| Crystal | Space group | System | Method | Remark | Result |
|---|---|---|---|---|---|
| Y3CoScS7 | P63, No. 173 | - | SevenNet-0 (machine-learned potential) | - | min. optical phonon freq. at Γ (imag. as negative) 20.23 1/cm |
| Sr2UPbO6 | Fm-3m | - | r²SCAN | - | min. optical phonon freq. at Γ (imag. as negative) -220.0 1/cm |
| Pb6S2SeTe3 | C2/m, No. 12 | (001)-plane biaxial strain: +1.5%, cell clamped out of plane | r²SCAN | - | onset energy of strong light absorption (abs. coeff. 10/μm) 1.657 eV; reflectance at 589 nm 56.49 %; refractive index at 589 nm 6.424; extinction coefficient k at 589 nm 1.986; refractive index at 193 nm 0.871; extinction coefficient k at 193 nm 1.268 |
| HfVS3Te | P3m1, No. 156 | - | TM | - | calculated energy band gap 0.00 eV |
| Y2GaAlN4 | C2/m, No. 12 | - | PET-OMat-S+D3(BJ) (machine-learned potential) | - | V/N 11.6 Å3/atom |
| C6H2I4 | P21/c, No. 14 | - | MS-B86bl | doubtful: it includes the strain energy of another functional's geometry | E_form 0.24 eV/atom |
| PbZn5S5Se | P3m1, No. 156 | - | WC | - | calculated energy band gap 0.68 eV |
| CdSnO2 | Pmm2, No. 25 | at 4 GPa | rVV10 | doubtful | electron band mass 0.33 m0 |
| RuWO5 | C2/c | on the lattice of TaWO5 | r²SCAN | - | average DOS within approximately ±0.4 eV of the Fermi level 0.500 states/eV per atom |
| Sr4N2FCl | R-3m, No. 166 | - | HSE | - | calculated energy band gap 2.74 eV |
| V4Si2CN | P-3m1 | - | HSE | - | V/N 10.9 Å3/atom |
| CuFeBi | P4/nmm, No. 129 | - | vdW-DF-C09 | - | average DOS within approximately ±0.2 eV of the Fermi level 0.392 states/eV per atom; spin polarisation near the Fermi level -7.73 %; highest spin magnetic moment among all atomic sites 2.437 μ_B |
| carbon dioxide phase III | - | - | PBEsol+D3 | - | calculated energy band gap 7.48 eV |
| K2RbAsF6 | Fm-3m, No. 225 | - | r²SCAN | - | onset energy of strong light absorption (abs. coeff. 10/μm) 4.634 eV; reflectance at 589 nm 4.674 %; refractive index at 589 nm 1.552; extinction coefficient k at 589 nm 0.000; refractive index at 193 nm 1.233; extinction coefficient k at 193 nm 0.049 |
| trirutile copper(II) tantalate | - | -4.5% [110] uniaxial strain, lateral dimensions fixed | r²SCAN | - | highest spin magnetic moment among all atomic sites 0.731 μ_B; strain energy 19.86 meV per atom; σ (uniaxial, tension positive) -15.19 GPa |
| PbHgZn2Se4 | P3m1, No. 156 | - | SCAN | doubtful: the cell isn't fully relaxed | directionally averaged hole effective mass (harmonic mean) 0.642 m0 |